DFT results

[r²SCAN] intermetallic TiPd8 in I4/mmm: crystal density = 11.19 g/cc, ΔE vs. competing phases = -18 meV atom⁻¹, atomisation energy per atom = 4.52 eV per atom, density of states at the Fermi level = 0.90 per eV per atom
[r²SCAN] K3SbS4 in I-43m: crystal density = 2.62 g/cc, ΔE vs. competing phases = 7 meV atom⁻¹, atomisation energy per atom = 3.18 eV per atom
[r²SCAN] Pd2BeAl in P4/mmm: crystal density = 8.12 g/cc, ΔE vs. competing phases = 47 meV atom⁻¹, atomisation energy per atom = 4.60 eV per atom, density of states at the Fermi level = 0.36 per eV per atom
[r²SCAN] ordered Mg0.5Zn0.5Pd in I4/mmm: crystal density = 8.56 g/cc, ΔE vs. competing phases = -6 meV atom⁻¹, atomisation energy per atom = 3.51 eV per atom, density of states at the Fermi level = 0.21 per eV per atom
[r²SCAN] radium zirconium sulfide (RaZr4S8) in P2/m: crystal density = 3.87 g/cc, ΔE vs. competing phases = 1 meV atom⁻¹, atomisation energy per atom = 5.63 eV per atom, density of states at the Fermi level = 0.38 per eV per atom
[r²SCAN] Li2SnGe in P4/mmm: crystal density = 4.70 g/cc, ΔE vs. competing phases = 39 meV atom⁻¹, atomisation energy per atom = 2.85 eV per atom, density of states at the Fermi level = 0.30 per eV per atom
[GGA-PBE] titanium palladium antimonide (TiPdSb) in F-43m: crystal density = 7.52 g/cc, ΔE vs. competing phases = 49 meV atom⁻¹, atomisation energy per atom = 4.38 eV per atom, density of states at the Fermi level = 1.75 per eV per atom
[r²SCAN] potassium bismuth molybdenum oxide (KBiMo2O8) in I222: crystal density = 4.83 g/cc, atomisation energy per atom = 5.15 eV per atom
[r²SCAN] intermetallic LiAuAl in P63/mmc: crystal density = 8.15 g/cc, ΔE vs. competing phases = -6 meV atom⁻¹, atomisation energy per atom = 3.41 eV per atom, density of states at the Fermi level = 0.27 per eV per atom
[r2SCAN+rVV10] sodium lanthanum gold antimonide (NaLaAu2Sb2) in P-3m1: crystal density = 8.72 g/cc, atomisation energy per atom = 3.88 eV per atom, density of states at the Fermi level = 0.079 per eV per atom
[r2SCAN+rVV10] intermetallic Rb2PtZn in P-3m1: crystal density = 5.23 g/cc, ΔE vs. competing phases = 215 meV atom⁻¹, atomisation energy per atom = 2.47 eV per atom, density of states at the Fermi level = 0.32 per eV per atom
[GGA-PBEsol] intermetallic ScSn5 in Cmcm: crystal density = 6.98 g/cc, density of states at the Fermi level = 0.53 per eV per atom
[r2SCAN+rVV10] Li2WO3(TeO3) in P31c: crystal density = 5.77 g/cc, ΔE vs. competing phases = 56 meV atom⁻¹, atomisation energy per atom = 5.11 eV per atom [experiment: Li2WO3(TeO3) (P21/c): density 5.729 g/cm³ (calculated from unit cell)]
[GGA-PBEsol] Cs3Cd2I2Br5 in I4/mmm: crystal density = 4.75 g/cc
[r2SCAN+rVV10] Na2SbBr4 in I4/mmm: crystal density = 3.92 g/cc, ΔE vs. competing phases = 127 meV atom⁻¹, atomisation energy per atom = 2.72 eV per atom, density of states at the Fermi level = 0.14 per eV per atom
[r²SCAN] lanthanum protactinium oxide (LaPaO4) in I41/amd: crystal density = 8.56 g/cc, ΔE vs. competing phases = 36 meV atom⁻¹, atomisation energy per atom = 7.56 eV per atom